formula & symmetry & case & theory & remark & result \\
\hline
Mn13Si3 & Pm-3m, cubic & vanadium-on-manganese substitution (site 2 of 4), substituted fraction x = 1/26 & r2SCAN & doubtful & density of states within about 0.4 eV of the Fermi level 0.558 states/eV per atom; spin polarisation near the Fermi level 94.57 %; net spin moment of the cell 12 μB; largest spin moment on one atom 3.622 μB \\
Pt2Pd2Ni5(100) surface & C2/m, monoclinic & film thickness 10.4 Å & LDA & - & work function 5.13 eV \\
L12 Fe3Al & Pm-3m & Pd substituting for Fe, 16.7% Pd & PBEsol & - & density of states within about 0.4 eV of the Fermi level 0.721 states/eV per atom; spin polarisation near the Fermi level -40.44 %; net spin moment of the cell 11.56 μB; largest spin moment on one atom 2.380 μB \\
VNi(101) surface & P4/nmm, tetragonal & film thickness 10.3 Å & WC & doubtful: it includes the strain energy of another functional's geometry & surface energy 3.40 J/m2 \\